First-principles data

compound; space group; system; method; computed band gap [eV]
CuZnAl4 (100) surface; I422; d_slab = 6.2 Å; AM05; 0.00